Calculated properties

| Compound | Space group | Case | Method | Remark | Result |
|---|---|---|---|---|---|
| Au | Fm-3m | pure shear stress on the (110) plane in the [1-10] direction | r2SCAN | - | ρv² of the slowest elastic wave under 12.2% shear strain 0.4 GPa |
| Si | Fd-3m | one-dimensional strain normal to (111), laterally clamped | r2SCAN | - | smallest Christoffel matrix eigenvalue ρv² over all directions at 15% tensile strain 37.4 GPa |
| Al3Sc | Pm-3m | ordered fcc (L1_2), tensile axis ∥ [100], σij = 0 except for the axial component | r2SCAN | - | smallest Christoffel matrix eigenvalue ρv² over all directions at 10% tensile strain 16.1 GPa; smallest Christoffel matrix eigenvalue ρv² over all directions at 12.5% tensile strain -0.5 GPa |
| Ta | Im-3m | in shear on (123) along [11-1], other stresses relaxed | r2SCAN | - | ρv² of the slowest elastic wave under 8.8% shear strain 27.1 GPa |
| WSi2 | I4/mmm | C11b structure, under a constant hydrostatic pressure of 4 GPa, in shear on (110) along [1-11], other stresses relaxed, stress and strain counted from the hydrostatic state | r2SCAN | - | ρv² of the slowest elastic wave under 21% shear strain 39.6 GPa |
| Ir | Fm-3m | isotropic in-plane tensile strain, (110) orientation, out-of-plane lattice spacing optimized | r2SCAN | past the first instability in r2SCAN | smallest elastic wave modulus when biaxially strained by 8% 96.4 GPa; smallest elastic wave modulus when biaxially strained by 12% 42.4 GPa |
| LiTaO3 | R3c | LiNbO3 structure, strained along the (10-10) normal, in-plane lattice vectors fixed | r2SCAN | - | smallest Christoffel matrix eigenvalue ρv² over all directions at 7.5% tensile strain 25.6 GPa |
| SiO2 | P3_121 | α-quartz structure, (01-11)[-12-1-3] shear, all other stress components relaxed | r2SCAN | the indices depend on the axes' setting, which may be turned 180° about c from the usual one | ρv² of the slowest elastic wave under 42% shear strain 3.4 GPa |